Computed values

We ran PET-OMat-S (machine-learned potential) on the (110) surface of HfZr2NbN4 (P4/mmm) (6.7 Å film) and found that its surface energy is 1.08 J/m2.
When the (010) surface of Sc5SeS5 (P-1) (16.4 Å film) is calculated with HSE06 (remark: doubtful: it includes the strain energy of another functional's geometry), the surface energy is 1.46 J/m2.
We ran LDA on the (110) facet of orthorhombic ZnBeSe2 (Pmn21) (10.2 Å thick) (remark: doubtful: it includes the strain energy of another functional's geometry) and found that its surface energy is 1.03 J/m2.
We ran HISS on the (100) facet of tetragonal RhZrMg2 (I4/mmm) (8.6 Å thick) (remark: doubtful: it includes the strain energy of another functional's geometry) and found that its surface energy is 1.35 J/m2.
We ran MACE-MPA-0 (machine-learned potential) on the (0001) surface of MoGe2 (P6222) (11.2 Å film) and found that its surface energy is 1.11 J/m2.
When the (100) surface of Au3Ag2Sn2 (C2/m) (9.9 Å film) is calculated with PBEsol, the surface energy is 0.64 J/m2.
We ran PBEsol on the (110) facet of tetragonal ZnCuLa4 (P4/mmm) (7.9 Å thick) and found that its surface energy is 0.88 J/m2.
When the (11-20) facet of trigonal W3VCN3 (P3m1) (7.1 Å thick) is calculated with PBEsol, the surface energy is 2.86 J/m2.